First-principles data

HSE06 gives GePb8C3 [P3m1, no. 156] a density of states within about 0.4 eV of the Fermi energy of 0.333 states/eV per atom. r2SCAN+D3(BJ) gives NbZr3Se6Te2 [P3m1, no. 156] (constrained to the NbMo3Se6Te2 lattice) a density of states within about 0.4 eV of the Fermi energy of 0.688 states/eV per atom. PBEsol+SOC predicts that MnH2 [I4/mmm, no. 139] (at 5 gigapascals) (remark: not the ground state) has a density of states within about 0.4 eV of the Fermi energy of 0.730 states/eV per atom, a maximum atom-resolved spin moment of 1.978 μ_B and a largest magnitude of the atomic orbital moment μL of 0.013 μ_B. LDA gives Ga2Al4N3As3 [P3m1, no. 156] (uniaxial strain ∥ [1-100]: -0.8%) a density of states within about 0.4 eV of the Fermi energy of 0.110 states/eV per atom. HSE06 predicts that La2Cu2O5 [Pbam, no. 55] (biaxially strained by -1.2% in the (001) plane) has a density of states within about 0.4 eV of the Fermi energy of 0.173 states/eV per atom, a strain energy per atom of 2.852 meV per atom and an average in-plane stress (tensile positive) of -3.107 GPa. HSE06 predicts that InSb [Pmna] (-3% uniaxial strain along [001]) has a density of states within about 0.4 eV of the Fermi energy of 0.435 states/eV per atom and a uniaxial tensile stress (negative in compression) of -2.858 GPa. TM gives WAs [Cmcm, no. 63] (biaxially strained by -1.5% in the (001) plane) a density of states within about 0.4 eV of the Fermi energy of 0.573 states/eV per atom. rVV10 predicts that HfNbS4 [P-3m1, no. 164] (constrained to the HfNbSe4 lattice) has a density of states within about 0.4 eV of the Fermi energy of 0.419 states/eV per atom. r2SCAN predicts that Hf2ZrPd4Ge2Si2 [Immm, no. 71] (constrained to the Hf2ZrNi4Ge2Si2 lattice) has a density of states within about 0.4 eV of the Fermi energy of 0.235 states/eV per atom, a shear modulus (VRH average) of 128.8 GPa, a VRH-averaged elastic modulus E of 338.4 GPa, a VRH Poisson's ratio of 0.313, a longitudinal acoustic velocity (polycrystalline average) of 6.466 km s⁻¹ and a transverse wave speed cT in a polycrystalline solid of 3.370 km s⁻¹. SOGGA predicts that CoPt4Ge3 [I4/mmm, no. 139] has a density of states within about 0.4 eV of the Fermi energy of 0.665 states/eV per atom and a maximum atom-resolved spin moment of 1.470 μ_B. BEEF-vdW predicts that AgP2VS6 [P2/c, no. 13] has a density of states within about 0.4 eV of the Fermi energy of 0.261 states/eV per atom, a spin polarisation near the Fermi level of 67.84 % and a maximum atom-resolved spin moment of 1.807 μ_B. r2SCAN+SOC predicts that PdPt3Se8 [R-3, no. 148] (biaxially strained by +2.4% in the (0001) plane) has a density of states within about 0.4 eV of the Fermi energy of 0.630 states/eV per atom. HSE06+D3(BJ) predicts that Sn3SSe3Te2 [P3m1, no. 156] (P3m1 configuration, 12% heteroatomic pairs) has a density of states within about 0.4 eV of the Fermi energy of 0.143 states/eV per atom. r2SCAN predicts that TiAg6Al5 [Cmmm, no. 65] (biaxially strained by +1.5% in the (001) plane) has a density of states within about 0.4 eV of the Fermi energy of 0.411 states/eV per atom, a strain energy per atom of 1.976 meV per atom and an average in-plane stress (tensile positive) of 1.082 GPa. HSE06 predicts that MnNi5Ga6 [Immm, no. 71] (biaxially strained by +2% in the (001) plane) (remark: not the ground state; doubtful: it relaxed to a cell whose proportions differ from the given one's by over 8%) has a density of states within about 0.4 eV of the Fermi energy of 0.265 states/eV per atom, a spin polarisation near the Fermi level of -8.17 %, a maximum atom-resolved spin moment of 4.145 μ_B, a strain energy per atom of 5.456 meV per atom and an average in-plane stress (tensile positive) of 2.899 GPa. r2SCAN+rVV10 predicts that Sc6TeSe4 [C2/m] has a density of states within about 0.4 eV of the Fermi energy of 0.618 states/eV per atom. v2-sregTM predicts that Pb3Si13 [R3m, no. 160] has a density of states within about 0.4 eV of the Fermi energy of 0.145 states/eV per atom. MS1 predicts that TiNb15 [Pm-3m, no. 221] (biaxially strained by +2.4% in the (110) plane) has a density of states within about 0.4 eV of the Fermi energy of 1.384 states/eV per atom. HSE06 gives Mg3MoN3 [Cmcm, no. 63] (biaxially strained by +0.8% in the (001) plane) a density of states within about 0.4 eV of the Fermi energy of 0.075 states/eV per atom. PBEsol predicts that Co4FePtNi12 [P-1, no. 2] (uniaxial strain ∥ [100]: -2%) has a density of states within about 0.4 eV of the Fermi energy of 1.216 states/eV per atom, a spin polarisation near the Fermi level of -63.29 %, a maximum atom-resolved spin moment of 2.713 μ_B, a strain energy per atom of 4.250 meV per atom and a uniaxial tensile stress (negative in compression) of -6.225 GPa. r2SCAN gives ordered La4PtSeTe0.5S1.5 [C2/m, no. 12] a density of states within about 0.4 eV of the Fermi energy of 0.668 states/eV per atom. HSE06 predicts that PtAg [Pmmn] has a density of states within about 0.4 eV of the Fermi energy of 0.313 states/eV per atom. r2SCAN predicts that Sc8Cd3Ag [C2/m, no. 12] ([010], [100] shear strain component = +3.38%) has a density of states within about 0.4 eV of the Fermi energy of 1.292 states/eV per atom, a strain energy per atom of 2.952 meV per atom and a stress in shear of 1.241 GPa. r2SCAN+SOC predicts that ordered Si1.5Sn0.5C [P3m1, no. 156] has a density of states within about 0.4 eV of the Fermi energy of 0.106 states/eV per atom.